Within AM05, Cd3HgS2Te2 (space group P3m1) is found to have a calculated E_gap of 0.00 eV.
Within HISS+SOC, CuPt₂ (100) (space group Pnma, #62) (7.6 Å film) is found to have a calculated E_gap of 0.00 eV.
Within DFT-r2SCAN, Bi₄Zn₂Sr₂CaBa (space group Cm, #8) is found to have a calculated E_gap of 0.18 eV.
Within HSE03+SOC, the (110) surface of MgPd2Sb (space group Fm-3m) (6.8 Å film) is found to have a calculated E_gap of 0.00 eV.
Ga₄B₂N₄AsP (space group Cm, #8) was studied in DFT (LDA), where its calculated E_gap equals 1.09 eV.
A (100)-oriented surface of copper germanide (Cu₃Ge) (space group I4/mmm, #139) (7.3 Å film) was studied in DFT-HSE06, where its calculated E_gap equals 0.00 eV.
Within PBEsol+DMFT, an atomically thin sheet of WNbS₃Se (space group P2₁/m, #11) (2 layers) is found to have a calculated E_gap of 0.00 eV.
InPt₂Ba (space group P6₃/mmc, #194) was studied in rMS-RPBEl, where its calculated E_gap equals 0.00 eV.
Al₅Ni₄Ta (101) (space group P4/mmm, #123) (11.2 Å film) was studied in HISS+SOC, where its calculated E_gap equals 0.00 eV.
Within B1WC, lanthanum(III) tungstate (La₂W₃O₁₂) (space group C2/c, #15) is found to have a calculated E_gap of 5.15 eV.
Within DFT-r2SCAN, W₂S₂SeTe (space group Cm, #8) is found to have a calculated E_gap of 0.99 eV.
Within DFT-HSE06, Al₂SiTe (110) (space group I4̄2d, #122) (18.9 Å film) is found to have a calculated E_gap of 1.14 eV.
Within HSEsol, Ti₂GeO₆ (space group C2/c, #15) is found to have a calculated E_gap of 5.50 eV.
Within DFT-HSE06, NiCo₄ (space group Immm, #71) is found to have a calculated E_gap of 0.00 eV.
Within HISS, the (0001) surface of Ca2Pd6Si (space group R-3m) (20.2 Å film) is found to have a calculated E_gap of 0.00 eV.
Within DFT (LDA), HgMg₃Se₂Te₂ (space group Amm2, #38) is found to have a calculated E_gap of 0.79 eV.